Computed values

Crystal, Symmetry, Case, Functional, Elastic strain energy [meV per atom], "σ (uniaxial, tension positive) [GPa]"
K2SeBr6, Fm-3m, +0.5% uniaxial strain along [110], r2SCAN, 0.040, 0.096